{"formula": "HfCp(NMe2)3 adsorbed on bare α-quartz SiO2(0001), closed by siloxane bridges", "case": "coverage 0.70 per nm², intact", "xc": "RPBE-D3//r²SCAN+rVV10", "remark": "not checked against measurements", "E_slab+ads − E_slab − E_ads,free [eV]": -0.68}